Simulation summary

MS2 gives Nb2MoAl9 [Fmmm] (remark: doubtful: it includes the strain energy of another functional's geometry) a formation energy referenced to the I4/mmm phases of NbAl3 and MoAl3 of -4.887 meV atom⁻¹.